## FeCo7 (No. 69)
PET-OMat-S (machine-learned potential) results
Voigt–Reuss–Hill shear modulus: 89.56 GPa
Young's modulus (Voigt–Reuss–Hill average): 230.0 GPa
total-energy difference E − E_Fm-3m: 3.45 meV atom⁻¹
Voigt-Reuss-Hill Poisson ratio ν_VRH: 0.284
speed of sound (longitudinal, polycrystalline): 5.791 km s⁻¹
transverse wave speed cT in a polycrystalline solid: 3.180 km s⁻¹

## BiInO3 (No. 62)
DFT (PBEsol) results
Voigt–Reuss–Hill shear modulus: 56.15 GPa
Young's modulus (Voigt–Reuss–Hill average): 149.5 GPa
Voigt-Reuss-Hill Poisson ratio ν_VRH: 0.331
speed of sound (longitudinal, polycrystalline): 4.959 km s⁻¹
transverse wave speed cT in a polycrystalline solid: 2.493 km s⁻¹

## Ca3Mg2Cu2P4 (No. 164)
MACE-MPA-0+D3(BJ) (machine-learned potential) results
Voigt–Reuss–Hill shear modulus: 51.58 GPa
Young's modulus (Voigt–Reuss–Hill average): 126.4 GPa
single-crystal elastic constant C11: 159.4 GPa
single-crystal elastic constant C12: 51.94 GPa
single-crystal elastic constant C13: 42.39 GPa
single-crystal elastic constant C33: 110.2 GPa

## Pb5S2SeTe2 (No. 12)
PET-OMat-S (machine-learned potential) results
Voigt–Reuss–Hill shear modulus: 22.08 GPa
Young's modulus (Voigt–Reuss–Hill average): 56.73 GPa
Voigt-Reuss-Hill Poisson ratio ν_VRH: 0.285
speed of sound (longitudinal, polycrystalline): 3.083 km s⁻¹
transverse wave speed cT in a polycrystalline solid: 1.691 km s⁻¹
ΘD (elastic): 179.0 K

## Sc2In2GaN5 (R-3m)
PET-OMat-S (machine-learned potential) results
Voigt–Reuss–Hill shear modulus: 78.45 GPa
Young's modulus (Voigt–Reuss–Hill average): 205.3 GPa
single-crystal elastic constant C11: 332.4 GPa
single-crystal elastic constant C12: 125.0 GPa
single-crystal elastic constant C13: 85.97 GPa
single-crystal elastic constant C33: 350.1 GPa

## Pt2Ag3 (R-3m)
EAM (force field) results
Voigt–Reuss–Hill shear modulus: 49.21 GPa
Young's modulus (Voigt–Reuss–Hill average): 133.8 GPa
single-crystal elastic constant C11: 284.8 GPa
single-crystal elastic constant C12: 152.2 GPa
single-crystal elastic constant C13: 107.0 GPa
single-crystal elastic constant C33: 183.4 GPa

## CdHgSSe (No. 46)
DFT-LDA results
Voigt–Reuss–Hill shear modulus: 13.83 GPa
Young's modulus (Voigt–Reuss–Hill average): 38.63 GPa
maximum phonon frequency at Γ (simulation cell): 286.6 cm-1
relative energy vs. Pmm2 ordering: 0.099 meV atom⁻¹
Voigt-Reuss-Hill Poisson ratio ν_VRH: 0.396
speed of sound (longitudinal, polycrystalline): 3.474 km s⁻¹

## MgAg2GeSe4 (P1)
PET-MAD-S 1.6 (machine-learned potential) results
Voigt–Reuss–Hill shear modulus: 13.31 GPa
Young's modulus (Voigt–Reuss–Hill average): 36.47 GPa
maximum phonon frequency at Γ (simulation cell): 288.4 cm-1
relative energy vs. I-4 ordering: 19.63 meV atom⁻¹
Voigt-Reuss-Hill Poisson ratio ν_VRH: 0.370
speed of sound (longitudinal, polycrystalline): 3.579 km s⁻¹

## half-Heusler VCoGe
PET-OMat-S (machine-learned potential) results
Voigt–Reuss–Hill shear modulus: 74.57 GPa
Young's modulus (Voigt–Reuss–Hill average): 194.2 GPa
total-energy difference E − E_P4/nmm: -313.8 meV atom⁻¹
Voigt-Reuss-Hill Poisson ratio ν_VRH: 0.302
speed of sound (longitudinal, polycrystalline): 6.036 km s⁻¹
transverse wave speed cT in a polycrystalline solid: 3.212 km s⁻¹

## Sc2NiAlO6 (No. 146)
SevenNet-l3i5 (machine-learned potential) results
Voigt–Reuss–Hill shear modulus: 51.90 GPa
Young's modulus (Voigt–Reuss–Hill average): 139.0 GPa
single-crystal elastic constant C11: 247.7 GPa
single-crystal elastic constant C12: 143.3 GPa
single-crystal elastic constant C13: 90.23 GPa
single-crystal elastic constant C33: 187.2 GPa

## SeO2 (No. 1)
optB88-vdW results
Voigt–Reuss–Hill shear modulus: 10.68 GPa
Young's modulus (Voigt–Reuss–Hill average): 28.12 GPa
Voigt-Reuss-Hill Poisson ratio ν_VRH: 0.317

## Cs3PoF (No. 221)
PET-MAD-S 1.6 (machine-learned potential) results
Voigt–Reuss–Hill shear modulus: 12.07 GPa
Young's modulus (Voigt–Reuss–Hill average): 29.01 GPa
single-crystal elastic constant C11: 39.65 GPa
single-crystal elastic constant C12: 4.53 GPa
single-crystal elastic constant C44: 9.35 GPa
Voigt-Reuss-Hill Poisson ratio ν_VRH: 0.202

## Mn3Co3Ni2 (No. 71)
r2SCAN meta-GGA results
remark: doubtful
Voigt–Reuss–Hill shear modulus: 79.23 GPa
Young's modulus (Voigt–Reuss–Hill average): 205.0 GPa
Voigt-Reuss-Hill Poisson ratio ν_VRH: 0.293
speed of sound (longitudinal, polycrystalline): 5.766 km s⁻¹
transverse wave speed cT in a polycrystalline solid: 3.118 km s⁻¹
ΘD (elastic): 456.5 K

## AlGa4Sb3As2 (R3m)
PET-OMat-S (machine-learned potential) results
Voigt–Reuss–Hill shear modulus: 30.45 GPa
Young's modulus (Voigt–Reuss–Hill average): 75.76 GPa
single-crystal elastic constant C11: 93.75 GPa
single-crystal elastic constant C12: 29.13 GPa
single-crystal elastic constant C13: 23.54 GPa
single-crystal elastic constant C33: 104.0 GPa

## Nb3NiO8 (No. 8)
MACE-MPA-0 (machine-learned potential) results
Voigt–Reuss–Hill shear modulus: 36.99 GPa
Young's modulus (Voigt–Reuss–Hill average): 102.2 GPa
Voigt-Reuss-Hill Poisson ratio ν_VRH: 0.381
speed of sound (longitudinal, polycrystalline): 6.422 km s⁻¹
transverse wave speed cT in a polycrystalline solid: 2.817 km s⁻¹
ΘD (elastic): 394.6 K

## DyPdAl2 (No. 63)
MACE-MPA-0 (machine-learned potential) results
Voigt–Reuss–Hill shear modulus: 44.03 GPa
Young's modulus (Voigt–Reuss–Hill average): 113.5 GPa
Voigt-Reuss-Hill Poisson ratio ν_VRH: 0.289
speed of sound (longitudinal, polycrystalline): 4.612 km s⁻¹
transverse wave speed cT in a polycrystalline solid: 2.512 km s⁻¹
ΘD (elastic): 311.5 K

## Cd2ZnTe3 (P3m1)
DFT (PBEsol) results
Voigt–Reuss–Hill shear modulus: 16.37 GPa
Young's modulus (Voigt–Reuss–Hill average): 43.66 GPa
single-crystal elastic constant C11: 68.26 GPa
single-crystal elastic constant C12: 31.73 GPa
single-crystal elastic constant C13: 29.21 GPa

## AuCoS2 (No. 13)
PET-OMat-S (machine-learned potential) results
Voigt–Reuss–Hill shear modulus: 41.75 GPa
Young's modulus (Voigt–Reuss–Hill average): 110.8 GPa
Voigt-Reuss-Hill Poisson ratio ν_VRH: 0.327
speed of sound (longitudinal, polycrystalline): 4.536 km s⁻¹
transverse wave speed cT in a polycrystalline solid: 2.301 km s⁻¹
ΘD (elastic): 299.5 K

## Hg6SSe2Te3 (No. 25)
N12 results
Voigt–Reuss–Hill shear modulus: 13.91 GPa
Young's modulus (Voigt–Reuss–Hill average): 37.58 GPa
Voigt-Reuss-Hill Poisson ratio ν_VRH: 0.350
speed of sound (longitudinal, polycrystalline): 2.795 km s⁻¹
transverse wave speed cT in a polycrystalline solid: 1.341 km s⁻¹
ΘD (elastic): 141.7 K

## CsRb3Gd4S8 (No. 166)
MACE-MPA-0 (machine-learned potential) results
Voigt–Reuss–Hill shear modulus: 23.73 GPa
Young's modulus (Voigt–Reuss–Hill average): 59.00 GPa
single-crystal elastic constant C11: 76.45 GPa
single-crystal elastic constant C12: 19.93 GPa
single-crystal elastic constant C13: 20.67 GPa
single-crystal elastic constant C33: 69.34 GPa

## Ba2Mn3O5 (No. 71)
SevenNet-0 (machine-learned potential) results
Voigt–Reuss–Hill shear modulus: 36.89 GPa
Young's modulus (Voigt–Reuss–Hill average): 95.71 GPa
Voigt-Reuss-Hill Poisson ratio ν_VRH: 0.297
speed of sound (longitudinal, polycrystalline): 4.816 km s⁻¹
transverse wave speed cT in a polycrystalline solid: 2.588 km s⁻¹
ΘD (elastic): 343.9 K

## HfGe2SiO8 (No. 65)
MACE-MPA-0 (machine-learned potential) results
Voigt–Reuss–Hill shear modulus: 134.7 GPa
Young's modulus (Voigt–Reuss–Hill average): 336.4 GPa
Voigt-Reuss-Hill Poisson ratio ν_VRH: 0.248
speed of sound (longitudinal, polycrystalline): 7.753 km s⁻¹
transverse wave speed cT in a polycrystalline solid: 4.487 km s⁻¹
ΘD (elastic): 690.1 K

## Fe8Co3Pt2Ni3 (No. 38)
EAM (force field) results
Voigt–Reuss–Hill shear modulus: 42.64 GPa
Young's modulus (Voigt–Reuss–Hill average): 117.0 GPa
Voigt-Reuss-Hill Poisson ratio ν_VRH: 0.372
speed of sound (longitudinal, polycrystalline): 4.430 km s⁻¹
transverse wave speed cT in a polycrystalline solid: 2.001 km s⁻¹
ΘD (elastic): 296.8 K

## Hf2FeCu (No. 123)
MACE-MPA-0 (machine-learned potential) results
Voigt–Reuss–Hill shear modulus: 39.36 GPa
Young's modulus (Voigt–Reuss–Hill average): 106.3 GPa
single-crystal elastic constant C11: 177.8 GPa
single-crystal elastic constant C12: 76.90 GPa
single-crystal elastic constant C13: 96.24 GPa
single-crystal elastic constant C33: 177.9 GPa

## CCl2OS (No. 14)
rVV10 results
Voigt–Reuss–Hill shear modulus: 5.51 GPa
Young's modulus (Voigt–Reuss–Hill average): 14.26 GPa
Voigt-Reuss-Hill Poisson ratio ν_VRH: 0.294

## La6Co2Pd (P-31c)
MACE-MPA-0 (machine-learned potential) results
Voigt–Reuss–Hill shear modulus: 8.53 GPa
Young's modulus (Voigt–Reuss–Hill average): 22.98 GPa
maximum phonon frequency at Γ (simulation cell): 141.3 cm-1
E − E(P-31m order, 67% unlike pairs): -2.898 meV atom⁻¹
Voigt-Reuss-Hill Poisson ratio ν_VRH: 0.348
speed of sound (longitudinal, polycrystalline): 2.493 km s⁻¹

## LiPt4Ni2Pd2 (Imm2)
PET-OMat-S (machine-learned potential) results
Voigt–Reuss–Hill shear modulus: 73.08 GPa
Young's modulus (Voigt–Reuss–Hill average): 192.7 GPa
Voigt-Reuss-Hill Poisson ratio ν_VRH: 0.319
speed of sound (longitudinal, polycrystalline): 4.329 km s⁻¹
transverse wave speed cT in a polycrystalline solid: 2.233 km s⁻¹
ΘD (elastic): 308.4 K

## NaAcPb2S4 (No. 67)
PET-OMat-S+D3(BJ) (machine-learned potential) results
Voigt–Reuss–Hill shear modulus: 26.65 GPa
Young's modulus (Voigt–Reuss–Hill average): 68.50 GPa
maximum phonon frequency at Γ (simulation cell): 295.4 cm-1
relative energy vs. I4/mmm ordering: 20.72 meV atom⁻¹
Voigt-Reuss-Hill Poisson ratio ν_VRH: 0.285
speed of sound (longitudinal, polycrystalline): 3.739 km s⁻¹

## WNi3 (No. 194)
PET-OMat-S (machine-learned potential) results
Voigt–Reuss–Hill shear modulus: 89.09 GPa
Young's modulus (Voigt–Reuss–Hill average): 238.1 GPa
single-crystal elastic constant C11: 388.0 GPa
single-crystal elastic constant C12: 210.2 GPa
single-crystal elastic constant C13: 148.2 GPa
single-crystal elastic constant C33: 396.5 GPa

## Al5N3As2 (No. 8)
MACE-MPA-0 (machine-learned potential) results
Voigt–Reuss–Hill shear modulus: 55.71 GPa
Young's modulus (Voigt–Reuss–Hill average): 146.2 GPa
Voigt-Reuss-Hill Poisson ratio ν_VRH: 0.312
theoretical Vickers hardness (Hv, empirical model): 8.413 GPa
speed of sound (longitudinal, polycrystalline): 7.426 km s⁻¹
transverse wave speed cT in a polycrystalline solid: 3.882 km s⁻¹

## NbAg2 (No. 71)
PET-OMat-S (machine-learned potential) results
Voigt–Reuss–Hill shear modulus: 25.48 GPa
Young's modulus (Voigt–Reuss–Hill average): 71.70 GPa
Voigt-Reuss-Hill Poisson ratio ν_VRH: 0.407
speed of sound (longitudinal, polycrystalline): 4.088 km s⁻¹
transverse wave speed cT in a polycrystalline solid: 1.619 km s⁻¹
ΘD (elastic): 210.1 K

## Ce4Pt3GeIn2 (No. 38)
r2SCAN meta-GGA results
Voigt–Reuss–Hill shear modulus: 37.00 GPa
Young's modulus (Voigt–Reuss–Hill average): 98.52 GPa
Voigt-Reuss-Hill Poisson ratio ν_VRH: 0.331
speed of sound (longitudinal, polycrystalline): 3.764 km s⁻¹
transverse wave speed cT in a polycrystalline solid: 1.891 km s⁻¹
ΘD (elastic): 221.3 K